Computed values

the YRh3B2(11-21) surface (No. 191) (terminated by a half layer of Rh, with YRh2B2 beneath) was studied in r2SCAN meta-GGA, where its outer atoms move out from slab middle (Rh) equals -0.34 Å.
the SrGaTeO5(001) surface (No. 15) (terminated by a half layer of Te, with O beneath) was studied in r2SCAN meta-GGA, where its outer atoms move out from slab middle (Te) equals -0.36 Å.